According to r²SCAN+rVV10, LaKTeS [R3m] has a VB1–VB2 splitting of 0.00 eV.
At the r²SCAN+rVV10 level, V₂AcCs₃S₈ [P3̄m1] shows a VB1–VB2 splitting of 0.00 eV.